Computed values

zeta-V2O5, H_i[0] defect, 42-atom supercell
functional: HSE06 hybrid DFT
computed energy of the lowest unoccupied state relative to the highest occupied state: 1.577 eV
cell spin magnetic moment: 1 μB
maximum atom-resolved spin moment: 0.761 μB

CrRuFeGe (R3m), In_Ge defect, on 1 of 8 sublattice sites
functional: r2SCAN meta-GGA
remark: doubtful
computed energy of the lowest unoccupied state relative to the highest occupied state: 0.000 eV

zinc-blende HgSe (F-43m), Co substituting for Hg, 3.7% Co
functional: r2SCAN meta-GGA
remark: doubtful: the moment doesn't fit the electron count, so bands are partly filled on this k-mesh
computed energy of the lowest unoccupied state relative to the highest occupied state: 0.000 eV

ordered Sn0.25Si0.25Ge0.5 (P1), Sn_Si[0] defect (site 4 of 4), 32-atom supercell
functional: DFT-LDA
computed energy of the lowest unoccupied state relative to the highest occupied state: 0.085 eV

Y2CS (R-3m), V_C[0] defect, 28-atom supercell
functional: r2SCAN+D3(BJ)-ATM+SOC
computed energy of the lowest unoccupied state relative to the highest occupied state: 0.000 eV

rhombohedral perovskite LaAlO3, Ru_Al defect, on 1 of 8 sublattice sites
functional: HSE06 hybrid DFT
computed energy of the lowest unoccupied state relative to the highest occupied state: 2.182 eV
cell spin magnetic moment: 1 μB
maximum atom-resolved spin moment: 0.812 μB

ordered CdSnAs0.5Sb1.5 (C2), Ag_Cd defect, on 1 of 8 sublattice sites
functional: SOGGA
computed energy of the lowest unoccupied state relative to the highest occupied state: 0.000 eV

ordered ZnGeP0.5As1.5 (C2), Bi_Ge defect, on 1 of 8 sublattice sites
functional: optB88-vdW
computed energy of the lowest unoccupied state relative to the highest occupied state: 0.000 eV